DFT results

- wurtzite AlN [P6_3mc, No. 186], aluminum-site sodium, charge +2, spin 1, about C3v symmetry, nucleus: Al with 4 N at 1.86 to 1.89 Å, 1.89 Å from the atom with the most spin, mean of 6 alike: HSE (remark: the ground state is unsure; may be spin-contaminated; the isotropic part lacks core polarization) smallest-magnitude principal component of A(²⁷Al) -13.3 MHz, ²⁷Al principal hyperfine constant Aii (middle in magnitude) -14.8 MHz, ²⁷Al principal hyperfine constant Aii (largest in magnitude) -15.5 MHz